(10$\bar{1}$0)-oriented h-BaTiO$_{3}$ surface, terminated by half a plane of Ba$_{2}$Ti$_{2}$, with O beneath | DFT-r2SCAN | E$_{CBM}$ − E$_{SS}$ (lowest unoccupied surface state): 0.97 eV | directionally averaged tensile surface stress: -1.3 N/m
(1 0 1)-oriented zircon-type NbBO$_{4}$ surface, BO-terminated, with O beneath | DFT-r2SCAN | E$_{CBM}$ − E$_{SS}$ (lowest unoccupied surface state): 0.23 eV | directionally averaged tensile surface stress: 3.4 N/m
(0 1 2)-oriented La$_{3}$CuO$_{6}$ surface in P2/m, O-terminated, with O and LaO beneath | DFT-r2SCAN | E$_{CBM}$ − E$_{SS}$ (lowest unoccupied surface state): 0.44 eV | directionally averaged tensile surface stress: 0.9 N/m
(1 0 0)-oriented BaMgH$_{4}$ surface in Cmcm, BaMgH$_{4}$-terminated, with BaMgH$_{4}$ beneath | DFT-r2SCAN | E$_{CBM}$ − E$_{SS}$ (lowest unoccupied surface state): 0.28 eV | directionally averaged tensile surface stress: 0.4 N/m
Nd3MnAlS7 in P6_3, (10-10) facet, outermost layer a half layer of Mn, subsurface 2 S | DFT-r2SCAN (remark: 4f levels left out) | E$_{CBM}$ − E$_{SS}$ (lowest unoccupied surface state): 0.13 eV | directionally averaged tensile surface stress: -0.2 N/m
LiCaMgSiN3 in C2/m, (110) surface, ending in N over LiCa | DFT-r2SCAN | E$_{CBM}$ − E$_{SS}$ (lowest unoccupied surface state): 1.35 eV | directionally averaged tensile surface stress: 1.1 N/m
NaOH in P21/m, (110) surface, ending in H over NaO | r2SCAN+rVV10 | E$_{CBM}$ − E$_{SS}$ (lowest unoccupied surface state): 1.08 eV | directionally averaged tensile surface stress: 0.9 N/m
(0 0 1)-oriented SnS$_{2}$O$_{6}$F$_{2}$ surface in P2$_{1}$/c, O-terminated, with F beneath | r2SCAN+rVV10 | E$_{CBM}$ − E$_{SS}$ (lowest unoccupied surface state): 0.49 eV | directionally averaged tensile surface stress: 0.0 N/m
(0 1 0)-oriented perovskite NdTiO$_{3}$ surface, terminated by half a plane of NdO, with O beneath | r2SCAN+U (remark: 4f levels left out) | E$_{CBM}$ − E$_{SS}$ (lowest unoccupied surface state): 0.60 eV | directionally averaged tensile surface stress: 2.3 N/m
(1 1 0)-oriented Al$_{2}$TeSe$_{4}$ surface in I4/m, terminated by half a plane of Te, with Se beneath | r2SCAN+rVV10 | E$_{CBM}$ − E$_{SS}$ (lowest unoccupied surface state): 0.30 eV | directionally averaged tensile surface stress: 0.0 N/m
(0 0 1)-oriented PdP$_{2}$ surface in C2/c, terminated by half a plane of Pd, with P beneath | DFT-r2SCAN | E$_{CBM}$ − E$_{SS}$ (lowest unoccupied surface state): 0.40 eV | directionally averaged tensile surface stress: 1.0 N/m
Ba2H3Br in P-3m1, (0001) surface, ending in half a plane of Br over Ba | DFT-r2SCAN | E$_{CBM}$ − E$_{SS}$ (lowest unoccupied surface state): 0.12 eV | directionally averaged tensile surface stress: -0.2 N/m